Calculated properties

With DFT (LDA), we obtain for YTaGa (No. 129) a density of states N(E) averaged over approximately EF ± 0.2 eV of 0.808 states/eV per atom.
Calculations on TaRh2Ru (No. 123) with DFT (LDA) yield a density of states N(E) averaged over approximately EF ± 0.2 eV of 0.764 states/eV per atom and a mean Fermi velocity ⟨vF⟩ of 4.874 10⁵ m/s.
With DFT-r2SCAN, we obtain for TaNb2C (No. 194) a density of states N(E) averaged over approximately EF ± 0.2 eV of 0.935 states/eV per atom.
Calculations on TiRu2AgAl2 (No. 65) (on the lattice of TiRu2RhAl2) with r²SCAN+SOC yield a density of states N(E) averaged over approximately EF ± 0.2 eV of 0.526 states/eV per atom.
With DFT-HSE06, we obtain for Pt2Ag (No. 139) a density of states N(E) averaged over approximately EF ± 0.2 eV of 0.765 states/eV per atom and a mean Fermi velocity ⟨vF⟩ of 4.912 10⁵ m/s.
With mBEEF, we obtain for Sr2PtAgN (No. 123) a density of states N(E) averaged over approximately EF ± 0.2 eV of 0.363 states/eV per atom.
With DFT-HSE06, we obtain for VNi6Bi (No. 123) (-3% biaxial strain in the (001) plane) a density of states N(E) averaged over approximately EF ± 0.2 eV of 0.469 states/eV per atom, an energy difference ΔE with respect to the unstrained lattice of 18.21 meV atom⁻¹ and a half-trace of the in-plane stress tensor (compression negative) of -8.740 GPa.
With DFT (LDA), we obtain for Pt6InSi (No. 123) a density of states N(E) averaged over approximately EF ± 0.2 eV of 0.521 states/eV per atom.
Calculations on Ir2PdGa3 (No. 123) with r²SCAN+SOC yield a density of states N(E) averaged over approximately EF ± 0.2 eV of 0.227 states/eV per atom.
Calculations on SrMg2Au (No. 63) with DFT-HSE06 yield a density of states N(E) averaged over approximately EF ± 0.2 eV of 0.448 states/eV per atom, a VRH shear modulus G of 19.66 GPa, an isotropic Young's modulus in the Voigt–Reuss–Hill (VRH) scheme of 49.76 GPa, a Poisson's ratio νH in the Hill approximation of 0.266, a polycrystalline longitudinal sound velocity of 3.434 km/s and a polycrystalline shear wave velocity of 1.940 km/s.
Calculations on PtAu2 (No. 164) with DFT-HSE06 yield a density of states N(E) averaged over approximately EF ± 0.2 eV of 0.322 states/eV per atom and a mean Fermi velocity ⟨vF⟩ of 10.41 10⁵ m/s.
Calculations on Sc3S4 (No. 139) (+1.6% biaxial strain in the (100) plane, other dimensions held) with DFT-PBEsol yield a density of states N(E) averaged over approximately EF ± 0.2 eV of 0.274 states/eV per atom, an energy difference ΔE with respect to the unstrained lattice of 6.924 meV atom⁻¹ and a half-trace of the in-plane stress tensor (compression negative) of 3.467 GPa.
Calculations on fluorite-type PtSn2 (No. 225) (+1.2% biaxial strain in the (110) plane) with DFT-PBEsol yield a density of states N(E) averaged over approximately EF ± 0.2 eV of 0.357 states/eV per atom, a mean Fermi velocity ⟨vF⟩ of 8.628 10⁵ m/s, an energy difference ΔE with respect to the unstrained lattice of 2.837 meV atom⁻¹ and a half-trace of the in-plane stress tensor (compression negative) of 1.683 GPa.
Calculations on Ga3Al5 (Cmmm) with SCAN yield a density of states N(E) averaged over approximately EF ± 0.2 eV of 0.390 states/eV per atom.
With optB88-vdW, we obtain for Pd2Ag2Al (No. 139) (+4.5% shear strain between [100] and [001]) a density of states N(E) averaged over approximately EF ± 0.2 eV of 0.277 states/eV per atom, an energy difference ΔE with respect to the unstrained lattice of 5.471 meV atom⁻¹ and a shear stress σs of 2.491 GPa.
With MS2, we obtain for NiCuIn (F-43m) a density of states N(E) averaged over approximately EF ± 0.2 eV of 0.519 states/eV per atom and a mean Fermi velocity ⟨vF⟩ of 7.376 10⁵ m/s.